DFT results

compound, space group, theory, remark, maximum zone-center phonon frequency (no LO-TO splitting) [cm⁻¹]
α-SnS, Pnma, r2SCAN, without LO-TO splitting, 295